Calculated properties

Li4Cd2Si2SeS5Te2 (P1) | r2SCAN meta-GGA (remark: doubtful: it includes the strain energy of another functional's geometry) | alloy formation enthalpy from the Cm parent compounds Li2CdSiSe3Te and Li2CdSiS3Te: -0.251 meV/atom
Li2CdSiSe2STe (Cm) | DFT (PBEsol) | alloy formation enthalpy from the Cm parent compounds Li2CdSiSe3Te and Li2CdSiS3Te: -3.638 meV/atom